We ran ωB97X-D3(BJ) on the homogeneous gas reaction in which Pt(CH3)2 oxidatively adds SiH2Cl2 to afford Pt(SiH2Cl)(CH3)2Cl and found that its reaction entropy change ΔS at 298 K and a pressure of 1 bar is -158.3 J/(mol K) and its change in zero-point energy on reaction is 6.8 kJ mol⁻¹.
When interstitial Pt in beta-Si3N4 in P63/m (charge -1, spin 1/2, about C3h symmetry, nucleus: Si with 4 N at 1.72 to 1.74 Å, 3.97 Å from the atom with the most spin, mean of 6 alike) is calculated with PBEsol on HSE06 geometries (remark: this charge is never the stable one; the isotropic part lacks core polarization), the ²⁹Si Fermi contact term is 0.02 MHz and the anisotropic part b of the silicon-29 hyperfine interaction (where A∥ = a + 2b) is -0.36 MHz.